Simulation summary

Experimentally, bulk CdBr2 (R-3m) has a band gap of 4.5 eV. Calculations on a sheet of CdCl2-type CdBr2 (R-3m) (1 layer) with PBEsol+D3 yield a calculated band gap of 3.34 eV.

Calculations on Cs2PdBi2 (Cmcm) with r2SCAN yield a calculated band gap of 0.83 eV.

Calculations on the (11-20) surface of Mg4IrPtAl2 (P-6m2) (8.6 Å film) with HSE06 yield a calculated band gap of 0.00 eV.

With HSE06, we obtain for the Cd5S2Se3(11-20) surface (R3m) (6.3 Å film) a calculated band gap of 2.45 eV.